Calculated properties

Calculations on C$_{O}$-Sn$_{Hf}$ in m-hafnium(IV) oxide (charge -1, spin 1/2, on the O site with 4 Hf at a mean 2.20 Å, about C1 symmetry, nucleus: Hf with 6 O at 2.03 to 2.28 Å and 1 C at 2.24 Å, 2.24 Å from the atom with the most spin) with HSE (remark: this charge is never the stable one; the isotropic part lacks core polarization) yield an isotropic hyperfine coupling constant of ¹⁷⁷Hf of 65.4 MHz and an axial part (A∥ − A$_{iso}$)/2 of the ¹⁷⁷Hf hyperfine tensor of 8.06 MHz.